First-principles data

HSE06 predicts that Sb2TaVO8 (Cm, no. 8) (remark: doubtful: it includes the strain energy of another functional's geometry) has an excess enthalpy over a mechanical mixture of Cmc21 SbVO4 and Cmc21 SbTaO4 of 19.74 meV atom⁻¹.